First-principles data

crystal, theory, remark, highest optical phonon frequency at Γ [cm^-1]
B2 MnZn, hybrid DFT (HSE06), without LO-TO splitting, 200